First-principles data

Ti₆TaIr₅ in No. 71 / r2SCAN / ρλ figure of merit along the worst transport axis: 25.6 ×10⁻¹⁶ Ω m²
C₁₅H₁₄O₂ in No. 2 / r2SCAN+rVV10 / average Bader volume of C: 10.1 Å3 / average Bader volume of H: 6.5 Å3 / average Bader volume of O: 16.4 Å3